Simulation summary

[r²SCAN] Tl2Ba2O5 (space group Ima2, No. 46), (001) in-plane biaxial strain of +2.4%, no out-of-plane cell relaxation (remark: without LO-TO splitting): top zone-centre optical mode = 534 1/cm